Simulation summary

Within r²SCAN+rVV10, Hf$_3$TiS$_4$Se$_4$ (No. 8) is found to have a hole effective mass (harmonic mean over directions) of 0.269 m_0. Within r2SCAN, a sheet of Mg2Al2Se5 (P-3m1) (1 layer) is found to have an EA of 3.11 eV. A (010) slab of In$_2$Al$_3$P$_3$As$_2$ (No. 44) (8.1 Å film) was studied in LDA, where its EA equals 4.33 eV. SrMg$_5$P$_4$ (No. 164) was studied in PBEsol, where its lowest zone-center optical phonon frequency (negative if imaginary) equals 87.76 1/cm. Rh$_{10}$GeAs$_4$ (No. 12) was studied in MS-B86bl, where its average DOS within approximately ±0.4 eV of the Fermi level equals 0.414 states/eV per atom. A (101) slab of Ba$_3$Lu$_2$O$_6$ (No. 139) (4.2 Å film) was studied in r2SCAN, where its surface energy equals 0.74 J/m2. Mo$_4$N$_3$ (No. 44) was studied in HSE06, where its average DOS within approximately ±0.4 eV of the Fermi level equals 0.326 states/eV per atom. Within vdW-DF2, Pt$_3$B (No. 17) is found to have an average DOS within approximately ±0.4 eV of the Fermi level of 0.466 states/eV per atom. A nanosheet of Ta$_5$Te$_2$ (No. 139) (2 layers) was studied in HSE06+D3(BJ), where its calculated bandgap energy equals 0.00 eV. Within rVV10, a neutral Hf vacancy (site 1 of 4) in Hf4TiS4Se6 (P3m1) (45-atom cell) is found to have an average DOS within approximately ±0.4 eV of the Fermi level of 0.208 states/eV per atom. The (100) surface of LaZn2GaGe (Imm2) (8.5 Å film) was studied in BLYP (remark: doubtful: it includes the strain energy of another functional's geometry), where its surface energy equals 0.59 J/m2. An yttrium-on-indium substitution (YIn) in InBi (indium monobismuthide) (No. 129) (1 in 16) was studied in PBEsol, where its average DOS within approximately ±0.4 eV of the Fermi level equals 0.422 states/eV per atom. Co$_2$PtPd (No. 129) was studied in EAM (force field), where its lowest zone-center optical phonon frequency (negative if imaginary) equals 53.48 1/cm. Within PET-OMat-S (machine-learned potential), a (010) slab of Mg$_2$Ag$_3$In (No. 65) (20.8 Å film) is found to have a surface energy of 0.56 J/m2. Nb8W2Mo (C2/m) was studied in MACE-MPA-0 (machine-learned potential) (remark: without LO-TO splitting), where its top zone-centre optical mode equals 233 1/cm. Within HSE06, a (11-20) slab of Ga$_3$AlPSb$_3$ (No. 156) (8.4 Å film) is found to have a mean distance to the closest neighbouring atom of 2.518 Å, a film thickness measured between the outermost atomic centers of 7.102 Å and a minimum atomic pair distance r$_{min}$ of 2.296 Å. A mercury-on-zinc substitution ($\mathrm{Hg_{Zn}}$) in VNi$_2$Zn (No. 123) (1 in 8) was studied in AM05 (remark: doubtful: it includes the strain energy of another functional's geometry), where its substitutional energy equals 1.28 eV. Within HSE06, a neutral interstitial hydrogen atom ($\mathrm{H_{i}}$) in Hf$_4$ZrC$_5$ (No. 139) (50-atom cell) is found to have an average DOS within approximately ±0.4 eV of the Fermi level of 0.091 states/eV per atom. A zinc-on-copper substitution (ZnCu) in TaNb$_4$Cu$_4$Si$_4$ (No. 87) (1 in 8) was studied in r²SCAN+rVV10 (remark: doubtful: it includes the strain energy of another functional's geometry), where its substitutional energy equals 0.26 eV. Within HSE06, Co substituting for Mn (4-fold site) in LaMn7O12 (Im-3) (1 in 14) (remark: doubtful: the run may have ended in a false, metastable or unconverged electronic or spin state) is found to have an average DOS within approximately ±0.4 eV of the Fermi level of 0.098 states/eV per atom, a spin polarisation in the vicinity of the Fermi level of 100 %, a net spin magnetization integrated over the cell of 52 Bohr magnetons and a largest single-site spin moment (m$_{max}$) of 3.659 Bohr magnetons. Hf$_2$Sn$_2$PtSe$_{10}$ (No. 8) was studied in r²SCAN+rVV10, where its electron effective mass equals 0.94 m_0. Within r2SCAN, a (11-20) slab of Sc$_4$C$_2$SbTe (No. 187) (3.4 Å film) is found to have a surface energy of 0.87 J/m2. Ba$_2$LaAcO$_4$I$_2$ (No. 38) was studied in PBEsol, where its heat of formation equals -2.93 eV per atom. Within PBE0@PBE, SrBi$_2$O$_6$ (No. 162) is found to have a calculated largest eigenvalue gap in the neighborhood of the Fermi level of 3.471 eV and a calculated energy of the lowest unoccupied state relative to the highest occupied state of 3.471 eV. In the lab, it shows an optical gap of 2.0 eV (diffuse reflectance). Within HSE06, Sr$_5$Ta$_2$Sb$_2$O$_{15}$ (No. 156) is found to have a calculated bandgap energy of 4.68 eV. Au$_2$AgAl (No. 123) was studied in HSE06, where its calculated bandgap energy equals 0.00 eV. HfZrSSe$_3$ (No. 10) was studied in r²SCAN+D3(BJ), where its a-axis lattice constant equals 6.480 Å, its b-axis lattice constant equals 3.741 Å and its cell length c equals 12.24 Å. A (010) slab of Ti$_2$GaSi$_3$ (No. 38) (7.1 Å film) was studied in rMS-RPBEl, where its electron work function equals 3.84 eV. CoGa$_2$ (No. 123) was studied in PET-OMat-S (machine-learned potential), where its isotropic shear modulus μ (Hill approximation) equals 61.38 GPa, its VRH-averaged elastic modulus E equals 156.0 GPa, its highest Gamma-point phonon wavenumber of the calculated cell equals 312.1 1/cm, its Poisson's ratio (Voigt–Reuss–Hill average) equals 0.271, its aggregate compressional wave velocity V$_P$ equals 5.202 km/s and its S-wave velocity of the polycrystalline material equals 2.917 km/s. A (010) slab of Ru$_3$Ga$_2$Al (No. 65) (6.3 Å film) was studied in PBEsol, where its average DOS within approximately ±0.2 eV of the Fermi level equals 1.039 states/eV per atom. Within HSE06, a (110) slab of L21 ZrNi$_2$Ga (8.5 Å film) (remark: doubtful: it includes the strain energy of another functional's geometry) is found to have a surface energy of 1.65 J/m2. Within mTASK, Al$_2$Te$_5$ (No. 87) is found to have an electron effective mass of 0.44 m_0.